bare amorphous Al2O3, reaction Al(Me2amd)3* + 3 H* (on O) → Al vacancy holding 3 H + Al(Me2amd)3(g) (Me2amd = N,N'-dimethylacetamidinate) at a top Al atom (originally bonded to 3 O), 1.11 nm² cell
functional: HSE06-D3(BJ)//r2SCAN+rVV10
remark: not checked against measurements; a state may be metastable; crowded by its periodic images; one patch of a glass that a learned potential made
etch product desorption energy: 3.06 eV